Task: estimate the rev-vdW-DF2 result for c-C(CC)CCC(CH)CHCH/Ru(10-15).
Answer: d_min(C–Ru), adsorbate C to surface Ru 2.02 Å and longest C–C bond in the adsorbed species 1.48 Å